We ran LDA on a (11-20)-oriented surface of rhombohedral ordered K0.5Na0.5I in #166 (slab thickness = 7.1 Å) and found that its surface energy is 0.31 J/m2.
We ran PBEsol on a (1 1 0)-oriented surface of cubic HgBa in #221 (slab thickness = 11.6 Å) and found that its mean distance to the nearest neighbour is 3.415 Å, its distance between the film's outermost nuclei is 8.814 Å and its shortest distance between two atoms is 3.400 Å.
When the point defect Ge_{Al} (site 2 of 2) in orthorhombic AlH3 in #58 (8.33% Ge substitution) is calculated with PBE0 (remark: doubtful), the net spin moment of the cell is 0.250 μB and the largest spin moment on one atom is 0.052 μB.
We ran PBEsol on a (1 0 0)-oriented surface of cubic CdAgLi2 in #216 (slab thickness = 9.2 Å) and found that its computed band gap is 0.00 eV.
When the point defect Te_{I} (site 3 of 4) in trigonal InAgI4 in #164 (1/24 substitution) is calculated with LDA, the density of states within about 0.4 eV of the Fermi level is 0.677 states/eV per atom.
When tetragonal NbZrO4 in #115 is calculated with PBEsol, the volume is 10.7 Å³/atom.
We ran rSCAN on the point defect v_{Rb} (q = 0) in rhombohedral Au3Rb2KSb2 in #166 (32-atom cell, μi = μi(pure element)) (remark: doubtful: it includes the strain energy of another functional's geometry) and found that its formation energy is 1.72 eV.
When P substituting for Ge in GeSi3 in P3m1 (under -1.5% of biaxial strain in the (0001) plane, 1 in 9) is calculated with r2SCAN (remark: doubtful: it includes the strain energy of another functional's geometry), the substitution energy is 0.31 eV.
We ran PBEsol+D3 on the (111) surface of alpha-Sn in Fd-3m (3.8 Å film, hydrogen-capped) and found that its ionization potential is 4.81 eV.
When a (1 1 1)-oriented surface of Ag (slab thickness = 9.6 Å) is calculated with LDA, the work function is 4.84 eV. As measured, it has a work function of 4.5 eV (single crystal, (111) face, 298 K, UPS secondary electron cutoff).
When monoclinic ordered AlP0.5Sb0.5 in #6 is calculated with TPSS (remark: doubtful: it includes the strain energy of another functional's geometry), the formation energy is -0.33 eV/atom.
When hexagonal ordered Ta0.5Nb0.5C in #187 is calculated with PBEsol, the lattice constant a is 3.026 Å, the lattice constant c is 5.721 Å, the density is 10.91 g/cm³, the mean distance to the nearest neighbour is 2.256 Å and the shortest distance between two atoms is 2.254 Å.